Computed values

We ran r²SCAN on amorphous Hf₀.₅₉Y₀.₃₅Si₀.₀₆Ox (remark: a learned potential made the glass) and found that its low-frequency dielectric constant is 19.9.
We ran r²SCAN with HSE06's shift on amorphous SiGePOx (Si:Ge:P = 80:14:6) (remark: a learned potential made the glass) and found that its theoretical Eg (Tauc) is 6.33 eV and its real part of the refractive index at 633 nm is 1.483.